Q: What does rVV10 give for TaWMo<sub>2</sub>Se<sub>8</sub> in P-6m2, no. 187?
A: The electronic density of states near the Fermi level (within about 0.4 eV) is 0.200 states/eV per atom.